First-principles data

| compound | case | method | nearest-neighbor Mg-S distance (charge state 0) [Å] | Mg displacement from the ideal lattice site, charge state 0 [Å] |
|---|---|---|---|---|
| hexagonal CdS | Mg atom occupying a Cd lattice site (Mg_Cd) | HSE06 hybrid DFT | 2.45 | 0.01 |